First-principles data

| Crystal | Space group | Case | Method | Result |
|---|---|---|---|---|
| Zr3S4Te2 | P-3m1 | - | rev-vdW-DF2 | average volume per atom 25 A^3/atom |
| Ti5Al2C3 | R-3m | - | HSE06 | electronic density of states near the Fermi level (within about 0.2 eV) 0.225 states/eV per atom |
| CH3N3O2Se | P-1 | - | GAM | computed minimum direct band gap 3.587 eV |
| C6H12Se2 | P-1 | 0.5 GPa | HSE06+D3 | longest C–neighbour distance in the first coordination sphere 1.489 Å; volume strain εV -5.104 % |
| CsMnOSe | P4/nmm | on the lattice of TlMnOSe | r2SCAN | net magnetization 1.0 μ_B/atom |
| sodium silver tin telluride (NaAg3SnTe4) | P-43m | - | sX-LDA | computed Eg 0.2 eV |
| GaB5N3Sb3 | Cm | - | r2SCAN | electronic density of states near the Fermi level (within about 0.4 eV) 0.144 states/eV per atom |
| titanium zirconium carbide (TiZr2C2) | Immm | in the HfZr2C2 lattice | HSE06 | incompressibility 129 GPa |
| Ba2CuSi2O7 | P-421m | - | HSE06 | computed Eg 3.6 eV |
| Co-Pt-Au-Pd compound Co2Pt4AuPd | P4mm | - | PET-OMat-S (machine-learned potential) | lowest optical phonon frequency at Γ (imaginary shown as negative) 39.56 cm⁻¹ |
| Hf-Ta-Sn compound Hf3TaSn2 | P-3m1 | - | MGGAC | electronic density of states near the Fermi level (within about 0.2 eV) 0.455 states/eV per atom |
| Mg4ZnSeTe4 | I-4m2 | - | PBEsol | mh* (harmonic average over directions) 0.414 m_0; Voigt–Reuss–Hill shear modulus 13.83 GPa; aggregate Young's modulus Y (VRH) 37.28 GPa; single-crystal elastic constant C11 64.49 GPa; single-crystal elastic constant C12 23.26 GPa |